Simulation summary

With RPBE, we obtain for the (21-31) twin boundary in hcp ruthenium containing manganese impurities (1.07 solute atoms per nm²) (remark: the same calculation in r2SCAN missed its lab check) a lowest segregation energy E_seg,min with respect to the most stable solute site in bulk Ru (negative if bound) of -0.33 eV.